Calculated properties

According to r2SCAN+rVV10, triclinic C26H10F8 (space group P-1) has an energy above hull of 293 meV/atom, a cohesive energy of 5.58 eV/atom and a density of 1.74 g/cm³. At the r²SCAN level, monoclinic CsN2O6 (space group C2/c) shows a magnetisation of 0.076 T and a spin polarisation at Fermi level of -100 %. At the r²SCAN level, orthorhombic Zr5Sc3 (space group Pmm2) shows a resistivity times mean free path along worst axis of 46.5 ×10⁻¹⁶ Ω m². At the r²SCAN level, Ta2V11 (space group R-3m) shows a mean Bader basin volume (Ta) of 17.5 Å³ and a mean Bader basin volume (V) of 14.0 Å³.